Computed values

clean (001)-oriented monoclinic HfO2 surface, surface Hf atom (bonded to 5 O, and to O of the adsorbate; 0.8 Å below the adsorbate-free surface's top heavy atom) beside intact adsorbed MeOH, 0.95 nm⁻² coverage by PBEsol ΔSCF on r2SCAN+rVV10 geometries (remark: its lab check passed, but had no case like this; the surface is metastable, as it has a lower form; at best metastable, as a reacted form is lower; less sure for a transition metal in a compound) => Hf 4f7/2 binding energy shift relative to the substrate peak 0.12 eV